## YZr₁₁ (space group P6/mmm), V_Zr⁰ (next to 12 Zr), 36-atom host supercell, Zr-rich regime
OFR2 results
remark: doubtful: it includes the strain energy of another functional's geometry
energy of formation: 1.33 eV

## Au₃In (space group Pm-3m), V_In⁰, 32-atom simulation cell
PBEsol results
remark: doubtful
electronic density of states near the Fermi level (within about 0.4 eV): 0.325 states/eV per atom

## antifluorite Rb2O (space group Fm-3m), (110) surface, 4.7 Å film
HSE06 results
computed energy gap: 1.53 eV

## Sr₂RuZnO₆ (space group C2/m), Na_Sr, 1/8 substitution
SevenNet-l3i5 (machine-learned potential) results
substitutional energy: 3.94 eV

## antifluorite Mg2Ge (space group Fm-3m), Ni substituting for Mg, 1 in 32
r2SCAN results
unit-cell edge length a: 6.342 Å
average of the 4 shortest interatomic distances from the doping site: 2.663 Å
per-atom volume change ΔV/V_0: -1.157 %

## BaZnSe2 (space group P42/m)
PBEsol results
m_e*: 0.30 mₑ

## MgAg₈Sn₂(100) slab (space group C2/m), d_slab = 14.6 Å
r2SCAN results
electronic density of states near the Fermi level (within about 0.2 eV): 0.283 states/eV per atom

## KOsOBr₄ (space group C2/m)
r2SCAN+D3(BJ) results
unit-cell edge length a: 13.23 Å
b lattice parameter: 3.693 Å
c-axis length: 7.702 Å
D_calc: 5.241 g cm⁻³
nearest-neighbor distance averaged over all atoms: 2.426 Å
β (conventional cell): 107.9 °

## LiFeTi₂O₆ (space group R3)
PBEsol+SOC results
remark: not the ground state
highest spin magnetic moment among all atomic sites: 3.932 μB
largest single-atom μ_orb (magnitude): 0.018 μB

## Mo₂Zn(10-10) slab (space group P-3m1), d_slab = 7.7 Å
HSE06 results
computed energy gap: 0.00 eV

## Mg2Ac4Ni2O11N (space group P4/mmm), middle pair
HSE06 results
remark: doubtful: it includes the strain energy of another functional's geometry
pair interaction energy E_int (negative values indicate attraction): -0.089 eV

## Ti2TaRu6Al3 (space group P-3m1), neutral Al vacancy (site 1 of 2), 36-atom cell, from the pure elements
vdW-DF-cx results
remark: doubtful: it includes the strain energy of another functional's geometry
energy of formation: 5.36 eV

## CsSnSb (space group P3m1), Se_Sb, 1/9 substitution
LDA results
remark: doubtful: it includes the strain energy of another functional's geometry
substitutional energy: -0.14 eV

## Ga4N2PSb (space group Pmm2)
r2SCAN+SOC results
electronic density of states near the Fermi level (within about 0.4 eV): 0.155 states/eV per atom

## Ba₂PtZn₃Ga₄ (space group P-4m2), Baᵢ⁰, supercell size: 30 atoms, reference: pure elements
MACE-MPA-0 (machine-learned potential) results
energy of formation: 3.05 eV

## Ge₁₁C(100) slab (space group C2), d_slab = 4.1 Å
PET-MAD-S 1.6 (machine-learned potential) results
surface energy per unit area: 0.58 J m-2

## Sc₄Rh₃Cu(110) slab (space group P4/mmm), d_slab = 6.7 Å
r2SCAN results
work function Φ: 3.92 eV

## Ni₆SbTe₂(100) slab (space group I4mm), d_slab = 5.6 Å
HSE06 results
remark: doubtful: the cells may differ in a second way, such as a distortion that only some of them made, so their differences needn't come from the stated change
work function Φ: 4.72 eV

## Ca2Pd6Sb3 (space group P-62m)
PBEsol results
elastic stiffness c33: 147.5 GPa
elastic stiffness c44: 30.42 GPa
polycrystalline Poisson's ratio ν (Hill average): 0.383
v_L (polycrystal): 3.876 km/s
v_t (polycrystal): 1.690 km/s
θ_D from the mean sound velocity: 208.3 K

## magnesium heptaboride (MgB₇) (space group Imma), Sn_B (site 5 of 5), 1/56 substitution
r2SCAN+D3(BJ) results
substitutional energy: 6.83 eV

## RbNa2TaSe4 (space group I-42m), (100) surface, 7.5 Å film
r2SCAN results
surface energy per unit area: 0.20 J m-2

## Cd₃Zn₃SSe₅ (space group P3m1), V_Se⁰ (site 2 of 5), 36-atom simulation cell
HSE06 results
remark: doubtful
computed max. energy gap near E_F: 1.622 eV

## RbK₂OsO₄(100) slab (space group I-4m2), d_slab = 9.5 Å
PBEsol results
work function Φ: 3.41 eV

## Pd8CuGe2 (space group Immm), (001) surface, 11.5 Å film
PBEsol results
electronic density of states near the Fermi level (within about 0.2 eV): 0.569 states/eV per atom

## hafnon (hafnium silicate)
WC results
computed max. energy gap near E_F: 5.301 eV
computed ε(lowest unoccupied) − ε(highest occupied): 5.301 eV
experiment: HfSiO4 (amorphous): band gap 6.0 eV

## Zr₃Ta₄C₇ (space group P1), V_Ta⁰ (site 3 of 4), 42-atom simulation cell
r2SCAN results
electronic density of states near the Fermi level (within about 0.4 eV): 0.236 states/eV per atom

## MgNi (space group P6₃/mmc), Cᵢ⁰, 36-atom simulation cell
PBEsol results
electronic density of states near the Fermi level (within about 0.4 eV): 0.639 states/eV per atom

## ScMnRh2 (space group Fm-3m), Au substituting for Rh, 1 in 16
r2SCAN results
unit-cell edge length a: 6.269 Å
average of the 8 shortest interatomic distances from the doping site: 2.774 Å
per-atom volume change ΔV/V_0: 1.155 %

## In₃GaP₃Sb (space group Amm2)
SevenNet-0 (machine-learned potential) results
heat of formation: -0.19 eV/atom

## hafnium germanate (HfGeO₄) (space group I4₁/a)
GW (G0W0 from PBEsol) results
computed max. energy gap near E_F: 6.326 eV
computed ε(lowest unoccupied) − ε(highest occupied): 6.326 eV

## Ag₃AuIn₈ (space group Ibam)
r2SCAN results
remark: doubtful: the k-mesh, or the interpolation on it, may be too coarse
unit-cell edge length a: 9.641 Å
b lattice parameter: 11.59 Å
c-axis length: 9.631 Å

## Nb₃S₄ (space group P6₃/m), Li_Nb, 1/12 substitution
r2SCAN results
electronic density of states near the Fermi level (within about 0.4 eV): 0.373 states/eV per atom